Calculated properties

## rearranged OH-terminated amorphous InGaZnO<sub>4</sub> after adsorption of 0.9 HF/nm², 1.16 nm² surface cell
r2SCAN+rVV10 results
remark: one patch of a glass that a learned potential made
valence band maximum of the slab's upper half relative to vacuum: -6.52 eV
E<sub>CBM</sub> − E<sub>vac</sub> for the slab's top half: -4.33 eV

## α-cristobalite SiO2(101) with 4.9 Si-H per nm², etch step (*O)3SiH + HF(g) + HF(g) → (*O)3SiF + HF(g) + H2(g) (HF replacing H, with a second HF as the proton's relay), 1.63 nm² surface cell
transition-state theory on r2SCAN+rVV10 results
remark: this method missed its lab check on barriers
base-10 logarithm of the first-order rate constant in s⁻¹ for reaction of the adsorbed reactant at 25 °C: -10.2
base-10 logarithm of the first-order rate constant in s⁻¹ for reaction of the adsorbed reactant at 250 °C: -0.9
base-10 logarithm of the first-order rate constant in s⁻¹ for reaction of the adsorbed reactant at 600 °C: 4.0

## tetragonal HfO<sub>2</sub>, Na<sub>i</sub> defect
HSE results
nearest-neighbor Na-O distance (charge state +1): 2.18 Å

## aqueous-phase [In(C<sub>3</sub>H<sub>4</sub>N<sub>2</sub>)(OH)(H<sub>2</sub>O)<sub>4</sub>]2+, octahedral, singlet, ligand bound by 1 ring N, protonated at ring N; ligand, in any protonation state: imidazole
ωB97M-V/SMD//B3LYP-D4 with no outer waters results
ligand ring N–In Wiberg bond order: 0.43
Wiberg bond order of the In–hydroxide bond: 0.61
In–OH2 Wiberg bond index: 0.27

## atomic N on the ferromagnetic Co(0001) surface, most favorable site, 2.1 N atoms nm⁻²
BEEF-vdW on rescaled rev-vdW-DF2 geometries results
remark: the same calculation in rev-vdW-DF2 missed its lab check on pure metals
nitrogen adsorption energy ΔE<sub>ads</sub> referenced to NH<sub>3</sub>(g) − 3/2 H<sub>2</sub>(g) (negative values are exothermic): 0.62 eV

## an adlayer of OH on Si-terminated IrSi(011) (axes b < a < c), 1.57 nm² cell
rev-vdW-DF2 results
remark: not checked against measurements; the surface itself rearranges; at best metastable in rev-vdW-DF2; may be far too high, as forms that rebuild the surface were set aside; the thin slab's top layer has slid
average formation energy per adsorbate at a coverage of 15.9 nm⁻², relative to gas-phase H<sub>2</sub>O and H<sub>2</sub>: -0.46 eV

## CrB4 (Pnnm), r2SCAN structure, axes c < a < b
PBEsol + Boltzmann transport with a constant relaxation time results
remark: the same calculation in r2SCAN missed its lab check on Hall coefficients for a constant mean free path; so anisotropic that a polycrystal's value can lie far from the mean
ordinary low-field Hall coefficient R<sub>H</sub> for B ∥ a at 295 K (negative for electrons): -0.839 ×10⁻¹⁰ m³/C
ordinary Hall coefficient R<sub>0</sub> at 295 K in a weak field parallel to b (negative for electron-like carriers): -17.5 ×10⁻¹⁰ m³/C
R<sub>H</sub> (ordinary, B → 0, B ∥ c, T = 295 K, negative if electron-like): 9.04 ×10⁻¹⁰ m³/C
ordinary Hall coefficient R<sub>0</sub> in the weak-field limit at 295 K, averaged over directions (negative for electron-like carriers): -3.11 ×10⁻¹⁰ m³/C

## gaseous SnHI3⁻, doublet, anion of: hydridotriiodotin
ωB97X-D3(BJ) results
d(Sn–H): 1.732 Å
distance between the central Sn atom and a coordinating I atom: 2.816 Å
θ(H–Sn–I): 97 degrees
minimum bond angle θ(I–Sn–I): 118 degrees
largest I–Sn–I bond angle: 119 degrees

## OH-terminated amorphous Al<sub>2</sub>O<sub>3</sub> (7.2 OH nm⁻²), F atom (bonded to Xe, and to Al of the surface) of intact adsorbed XeF2, adsorption density 0.90 nm⁻²
PBEsol ΔSCF on r2SCAN+rVV10 geometries results
remark: its lab check passed, but had no case like this; one small patch, and a learned potential made the glass; the surface is metastable, as it has a lower form; at best metastable, as a reacted form is lower; less sure, as electrons probably drifted into a level that the hole pulls down
F 1s BE (vs. E<sub>vac</sub> of the adsorbate-free surface, one-point calibration to experiment): 690.93 eV

## rearranged amorphous Si<sub>3</sub>N<sub>4</sub> with F and NH, recoil ejection of H from the surface, single trajectory, topmost H bonded to 1 surface N atom and given 5.804 eV of kinetic energy along the outward normal, 1.16 nm² supercell, T = 0 K
r2SCAN molecular dynamics results
remark: a learned potential made the glass
potential energy gain after 1.71 fs: 1.81 eV
potential energy gain after 4 fs: 3.98 eV
potential energy gain after 9.06 fs: 5.05 eV
potential energy gain after 15.49 fs: 5.09 eV
potential energy gain after 22.61 fs: 5.07 eV

## adsorbed cyclo-C(CH<sub>2</sub>)CHCHCHCH on the (0001) surface of ruthenium
rev-vdW-DF2 results
remark: this method missed its lab check on binding energies
adsorption free energy in the harmonic approximation at 200 °C and 10 Pa: -2.43 eV
adsorption free energy in the harmonic approximation at 300 °C and 10 Pa: -2.14 eV
adsorption free energy in the harmonic approximation at 400 °C and 10 Pa: -1.86 eV

## AlH(CH<sub>3</sub>)F* → Al(CH<sub>3</sub>)F* + H* step on the Al-terminated γ-TiAl(110) slab
harmonic transition-state theory on RPBE//rev-vdW-DF2 results
base-10 logarithm of the forward reaction rate constant in s⁻¹ at 200 °C: 12.6
base-10 logarithm of the forward reaction rate constant in s⁻¹ at 300 °C: 12.6
base-10 logarithm of the forward reaction rate constant in s⁻¹ at 400 °C: 12.7
log10 of the reverse reaction rate per site in s⁻¹ at unit coverages and 300 °C: 8.4
log₁₀ of the surface reaction probability per collision from the gas phase at 300 °C: 0.0